Formula & System & Method & Remark & ¹³⁹La isotropic hyperfine coupling constant [MHz] & Lanthanum-139 axial hyperfine parameter b (with A∥ = a + 2b) [MHz] \\
\hline
A-La$_{2}$O$_{3}$ & oxygen divacancy (V$_\text{O}$–V$_\text{O}$), charge +1, spin 1/2, on the O site with 6 La at a mean 2.73 Å and the O site with 4 La at a mean 2.39 Å, about Cs symmetry, nucleus: La with 5 O at 2.32 to 2.77 Å, 4.09 Å from the atom with the most spin, mean of 2 alike & DFT-HSE06 & hardly checked against measurements for such a metal; the orbital term is left out, and may be large; the isotropic part lacks core polarization & -28.3 & 23.8 \\
m-HfO$_{2}$ & H interstitial next to a La atom occupying a Hf lattice site (H$_\text{i}$–La$_\text{Hf}$), charge -1, spin 1/2, about C1 symmetry, nucleus: La with 7 O at 2.24 to 2.48 Å and 1 H at 2.83 Å, part of the defect, 3.51 Å from the atom with the most spin & DFT-HSE06 & hardly checked against measurements for such a metal; this charge is never the stable one; the isotropic part lacks core polarization & -2.11 & 0.76 \\